DFT results

We ran RPBE//rev-vdW-DF2 on CH3 adsorbed on Al-terminated RuAl(100) precovered with 2.5 (EtCp) per nm² (1.61 nm² cell) (remark: the same calculation in rev-vdW-DF2 missed its lab check on clean surfaces; the layer rearranges into a higher form than its reference, and a lower one may exist; the search may have missed a lower arrangement of the layer) and found that its adsorption energy E_ads (negative = bound) is -1.00 eV.
We ran RPBE on r2SCAN geometries on In on Si's site in ZrSi2 (Cmcm) (the lowest of the inequivalent sites, rich limits set by the pure elements or spontaneous vacancies, ignoring other compounds) (remark: not checked against measurements) and found that its In impurity formation energy in the Zr-rich limit, referenced to bulk In is 0.00 eV and its In impurity formation energy in the Si-rich limit, referenced to bulk In is 0.83 eV.
We ran DD-RSH-CAM on a F interstitial defect (F_i) in Bi3SbTe6 (R-3m) (an ordered alloy) (remark: a lower state may be missing; a charge may not be stable; a further charge may be stable; this method missed its lab check) and found that its highest stable charge q is 1 e and its q_min (lowest stable charge state) is -1 e.
We ran PBEsol on HSE06 geometries on a Ca dopant on an Al site (CaAl) in sapphire (Al2O3) (charge +1, spin 1, about C1 symmetry, nucleus: Al with 6 O at 1.80 to 2.12 Å, 2.12 Å from the atom with the most spin) and found that its quadrupole coupling constant C_Q(²⁷Al) is -6.83 MHz and its net unpaired spin inside the atomic Voronoi polyhedron is -0.002 electrons.
We ran PBEsol ΔSCF on HSE06 geometries on an O atom (bonded to 1 Si at 1.69 Å and 2 Al at 1.85 to 1.94 Å; 4.7 Å from the defect's centre; 0.8 Å into the amorphous Al2O3 from the interface) at an O vacancy (charge +1; spin moment 1 μB; 2.6 Å into the amorphous Al2O3 from the interface) in a stack of a-Al2O3 on a-SiO2 (remark: atoms' shifts narrowly missed their lab check; one small model of the interface; the mean of any spin-split line) and found that its O 1s BE shift vs. the same atom without the defect is 2.16 eV.
We ran r2SCAN on HSE06 geometries on a Li–Ge defect pair (LiGa–GeGa) in wurtzite GaN (charge 0, spin 1/2, about Cs symmetry, nucleus: Ga with 4 N at 1.93 to 1.96 Å, 1.94 Å from the atom with the most spin, mean of 2 alike) and found that its ⁶⁹Ga quadrupole coupling constant is 14.7 MHz and its net unpaired spin inside the atomic Voronoi polyhedron is -0.007 electrons.
We ran rev-vdW-DF2 on HI adsorbed on Si-terminated NbSi2(10-12) precovered with 5.2 I per nm² (1.53 nm² cell) and found that its Bader net charge Q_ads is 0.00 e, its adsorbate-induced work function change is -0.06 eV and its ω_max of the adsorbate (harmonic) is 1518 cm-1.
We ran DFT-HSE06 on a Ti–Si defect pair (TiHf–SiHf) in ferroelectric orthorhombic HfO2 (charge +1, spin 1/2, about C1 symmetry, nucleus: O with 3 Hf at 2.00 to 2.23 Å, 2.79 Å from the atom with the most spin) (remark: a lower, rearranged state exists; the electron may be partly the host's own) and found that its smallest-magnitude principal value of the ¹⁷O hyperfine tensor is -0.71 MHz, its principal component of A(¹⁷O) with the second-largest magnitude is -0.84 MHz, its largest-magnitude principal value of the ¹⁷O hyperfine tensor is -19.0 MHz and its core contribution to the ¹⁷O Fermi contact term is 4.97 MHz.
When polar orthorhombic (Pca21) Hf0.5Zr0.5O2 (clamped to the polar phase's (011) plane at +3% biaxial strain, in its own lowest orientation, one quasi-random Hf16Zr16O64 cell) is calculated with DFT-PBEsol (remark: not checked against measurements), the energy above the polar Pca2_1 film is 0.0 meV per formula unit.
When Co on Mg's site in MgO (Fm-3m) (charge -1, spin 1, about Oh symmetry, nucleus: Mg with 6 O at 2.01 to 2.11 Å, 4.22 Å from the atom with the most spin, mean of 6 alike) is calculated with DD-PBE0 on HSE06 geometries, the e²qQ/h for ²⁵Mg is -4.45 MHz and the net unpaired spin inside the atomic Voronoi polyhedron is 0.002 electrons.
When an O atom (bonded to 4 In; 3.07 Å from the defect) at an O vacancy (charge 0; the missing O was bonded to 4 In; nearest metals In at 2.0 Å, In at 2.2 Å, In at 2.5 Å, In at 2.5 Å and In at 3.4 Å) in a-In2O3 is calculated with HSE06 on r2SCAN geometries (remark: such values missed their lab check; a learned potential made the glass; it may ionize in a larger cell), the C_Q (e²qQ/h) of ¹⁷O is 1.43 MHz.
We ran DFT-HSE06 on a Zr–Ge defect pair (ZrSi–GeSi) in alpha-quartz SiO2 (P3221) (charge -1, spin 1/2, about C1 symmetry, nucleus: O with 1 Si at 1.61 Å, 1 Ge at 1.95 Å and 1 Zr at 2.57 Å, 1.95 Å from the atom with the most spin) (remark: a lower, rearranged state exists) and found that its smallest-magnitude principal value of the ¹⁷O hyperfine tensor is -107 MHz, its principal component of A(¹⁷O) with the second-largest magnitude is -108 MHz, its largest-magnitude principal value of the ¹⁷O hyperfine tensor is -181 MHz and its core contribution to the ¹⁷O Fermi contact term is 18.7 MHz.